| Formula | Symmetry | Case | Functional | Result |
|---|---|---|---|---|
| BaIrGe | P4/nmm | biaxial ε_∥ = -1.5%, (001) plane | SevenNet-0 (machine-learned potential) | lowest zone-centre optic mode frequency (negative when imaginary) 15.47 cm-1 |
| ordered Mg0.25Hg0.5Zn0.25S | I-42m | - | PET-OMAD-S (machine-learned potential) | lowest zone-centre optic mode frequency (negative when imaginary) 33.33 cm-1 |
| SrPbF6 | P312 | on the lattice of SrSnF6 | r2SCAN meta-GGA | lowest zone-centre optic mode frequency (negative when imaginary) 43.72 cm-1; direction-averaged optical dielectric constant 2.185; long-wavelength index of refraction (isotropic average) 1.478; extraordinary minus ordinary refractive index 0.022 |
| Sc2Co3Ga | R-3m | - | r2SCAN meta-GGA | lowest zone-centre optic mode frequency (negative when imaginary) 85.54 cm-1 |
| V8Pd | I4/mmm | under 3 GPa pressure | DFT (PBEsol) | lowest zone-centre optic mode frequency (negative when imaginary) 149.3 cm-1 |
| Ga2S2Te | I4_1md | - | DFT (PBEsol) | lowest zone-centre optic mode frequency (negative when imaginary) 46.91 cm-1; direction-averaged optical dielectric constant 6.819; long-wavelength index of refraction (isotropic average) 2.611; extraordinary minus ordinary refractive index -0.093 |
| B11 TiAu | P4/nmm | +2.4% uniaxial strain along [001] | r2SCAN meta-GGA | lowest zone-centre optic mode frequency (negative when imaginary) 96.83 cm-1 |
| In3Al2P3As2 | Imm2 | +2% biaxial strain in the (001) plane, other dimensions held | r2SCAN meta-GGA | lowest zone-centre optic mode frequency (negative when imaginary) 50.78 cm-1 |